At the r2SCAN level, the ZrRhGe(101) surface in No. 62 (Ge termination above Zr) shows an outward displacement of the outermost Ge atoms relative to the slab centre of 0.07 Å. At the r2SCAN+rVV10 level, the (0001) surface of Sb8Te9 in R-3m (ending in Te over Sb, Te, Sb, Te, Te, Sb, Te, Sb, Te and Sb and, on the other side, ending in Te over Sb, Te, Sb, Te and Sb) shows a surface energy averaged over both terminations of 0.17 J/m², a cleavage energy Ecl of 21.0 meV Å⁻² and a directionally averaged mean tensile surface stress f of 0.2 N/m. At the r2SCAN level, a random alloy of Cu3Sb0.5As0.5S4 in I-42m shows an energy of mixing of 2.1 meV atom⁻¹, an alloy interaction parameter of 0.066 eV per shared site, a density ρ of 4.62 g/cc and a (V − V_Vegard)/V_Vegard of 0.0 %. According to r2SCAN, the (112) surface plane of Cu₂CoSnSe₄ (copper cobalt tin selenide) in No. 121 (0.5 Se (out of 3 Se) termination above Cu₂CoSn and, on the other side, 2.5 Se (out of 3 Se) termination above Se) has a surface energy averaged over both terminations of 0.55 J/m² and a directionally averaged mean tensile surface stress f of 0.4 N/m. According to r2SCAN with HSE06 band edges, O vacancy in YOF in P21/c (in the growth that favours it most) (remark: further charges may be stable) has a defect formation energy at mid-gap of -0.43 eV. At the r2SCAN level, the AgCu₂MnSe₄(001) surface in No. 121 (a half-occupied layer of Cu termination above 2 Se) shows a surface formation energy of 0.34 J/m². At the r2SCAN+rVV10 level, the (110) surface of AuSbTe in C2/c (ending in AuTe over Sb) shows a surface formation energy of 0.39 J/m². According to r2SCAN, the (10-110) surface of BaB2O4 in R-3c (ending in O over BO) has an outward displacement of the outermost O atoms relative to the slab centre of -0.76 Å. According to r2SCAN, Ga on Al's site next to interstitial Cu in α-Al2O3 in R-3c has an E(+3/+2) - E_VBM of 0.51 eV and an E(+2/+1) - E_VBM of 2.06 eV. At the r2SCAN with HSE06 band edges level, zinc on the mercury site (Zn_Hg) in MgHgZn₂S₄ in No. 121 (at the defect's most favorable μ limit) shows an E_form at the VBM (q = +2) of 0.96 eV and an E_form at the VBM (q = 0) of -0.03 eV. At the r2SCAN level, the (001) surface plane of PdSe (palladium monoselenide) in No. 84 (a half-occupied layer of Pd termination above 2 Se) shows an isotropic part of the surface stress tensor (positive for tension) of 0.0 N/m. At the r2SCAN with HSE06 band edges level, the selenium vacancy (V_Se) in Cu₂CdSiSe₂S₂ in No. 5 (at the defect's most favorable μ limit) shows an E_form at the VBM (q = +2) of 1.27 eV, an E_form at the VBM (q = +1) of 2.20 eV, an E_form at the VBM (q = 0) of 1.87 eV, an E_form at the VBM (q = -1) of 3.60 eV and an E_form at the VBM (q = -2) of 5.64 eV. According to r2SCAN, the (01-1) surface plane of AlVO₄ (aluminium orthovanadate) in No. 2 (O termination above 2 O, from the bulk band edges) has an IP of 7.75 eV. At the r2SCAN with HSE06 band edges level, antimony on the aluminum site (Sb_Al) in Al₈SbAs₇ in No. 216 (Wyckoff 16e, x = 0.62, y = 0.62, z = 0.62) (remark: further charges may be stable) shows an E(+2/+1) - E_VBM of 0.51 eV, an E_CBM - E(+2/+1) of 1.15 eV, an E(+1/0) - E_VBM of 1.02 eV and an E_CBM - E(+1/0) of 0.63 eV. According to r2SCAN with HSE06 band edges, sulfur on the zinc site (S_Zn) in Cd₄ZnS₅ in No. 160 (at the defect's most favorable μ limit) has an E_form at the VBM (q = +2) of 0.63 eV, an E_form at the VBM (q = +1) of 0.67 eV, an E_form at the VBM (q = 0) of 1.32 eV, an E_form at the VBM (q = -1) of 3.13 eV and an E_form at the VBM (q = -2) of 5.00 eV. At the HSE06 level, the (101) surface of CaLa2O4 in Pnma (ending in LaO over Ca, from the bulk band edges) shows a conduction band minimum below the vacuum level of 0.76 eV. According to r2SCAN, the BaCa₂(CO₃)₂F₂(110) surface in No. 63 (a half-occupied layer of Ba termination above 2 O) has a filled surface-state position with respect to the VB maximum of 0.13 eV and an isotropic part of the surface stress tensor (positive for tension) of 0.2 N/m. According to r2SCAN, pyrochlore LHO has a minimum hafnium–oxygen bond distance d_min of 2.09 Å and a minimum lanthanum–oxygen bond distance d_min of 2.33 Å. According to r2SCAN+U, the SrV₂O₅(021) surface in No. 59 (O termination above O and V) has an outward displacement of the outermost O atoms relative to the slab centre of -0.16 Å. At the HSE06 level, nitrogen in an interstitial position (Nᵢ) in 2H-tungsten(IV) selenide shows a 0–0 transition energy for electron capture starting from charge state 0 of 0.77 eV, a Franck–Condon relaxation energy on electron trapping by the 0 charge state of 0.10 eV, an average vibrational quantum for electron capture by a centre of charge 0 of 33 meV, a classical electron capture barrier ΔEb (initial charge 0) of 1.21 eV, a PL peak position for radiative electron capture by the 0 charge state of 0.68 eV and a FWHM at 300 K of the luminescence from electron capture by a centre of charge 0 of 0.18 eV. According to r2SCAN, a hole trapped by its own lattice distortion in wurtzite-stannite CZGeS in No. 31 (remark: no self-trapped carrier was found) has a polaron stabilization energy of 0.00 eV. At the r2SCAN+rVV10 with HSE06 band edges level, the cesium vacancy (V_Cs) in Cs₂CdSn₃Se₈ in No. 19 (at (0.25, 0.88, 0.05), Wyckoff 4a) (remark: further charges may be stable) shows an E(0/-1) - E_VBM of 0.49 eV and an E_CBM - E(0/-1) of 1.53 eV. At the r2SCAN level, the Mg₂MnTi₃S₈(01-12) surface in No. 166 (Mg termination above 2 S) shows a work function Φ of 4.11 eV. At the r2SCAN+rVV10 with HSE06 band edges level, hydrogen in an interstitial position (Hᵢ) in Li₃TlTiS₄ in No. 215 shows a ZPL energy for hole capture by the -1 charge state of 2.22 eV, a relaxation energy E_rel (hole capture, initial charge -1) of 1.02 eV, a vertical emission energy for radiative hole capture by the -1 state of 1.20 eV and a full width at half maximum of the emission band at 300 K for hole capture at charge -1 of 0.56 eV. According to r2SCAN, the (10-10) surface of Zr3Co2CuAl3 in P-62m (ending in ZrCuAl over Al and, on the other side, ending in Al over Co) has a surface energy averaged over both terminations of 2.12 J/m² and a directionally averaged mean tensile surface stress f of 1.7 N/m. According to r2SCAN, the vacancy-tungsten pair (V_O–W_Hf) in monoclinic hafnium(IV) oxide (remark: some electrons of W_Hf–v_O(-3) may be the host's own) has an E(-2/-3) - E_VBM of 4.15 eV. According to DD-RSH-CAM, the copper vacancy (V_Cu) in Cu₂In₂TeS₃ in No. 5 has an E(0/-1) - E_VBM of 0.04 eV and an E_CBM - E(0/-1) of 1.29 eV. According to HSE06, the vacancy-aluminum pair (V_Zn–Al_Zn) in cubic zinc monoselenide has an Eb (Fermi energy at mid-gap, > 0 is attractive) of 0.85 eV, an Eb (Fermi energy at the conduction band edge, > 0 is attractive) of 0.85 eV and an Eb (neutral pair from neutral constituents, > 0 is attractive) of 2.37 eV. According to r2SCAN, the (001) surface of YSbF8 in P21/m (ending in half a plane of F over half a plane of F and Sb) has a surface formation energy of 0.19 J/m². According to r2SCAN with HSE06 band edges, interstitial Al in Ru3Al2Si3 in P-1 (in the growth that favours it most) (remark: further charges may be stable) has an E_form at the VBM (q = +3) of 2.13 eV and an E_form at the VBM (q = +1) of 2.96 eV. At the HSE06 level, a disordered solid solution of Ga₁.₈₇₅As₀.₁₂₅O₃ in No. 12 shows a calculated bandgap of 2.73 eV. At the r2SCAN+rVV10 level, Bi₃InSn₂Se₈ in No. 12 shows a formation energy per atom of -0.48 eV per atom.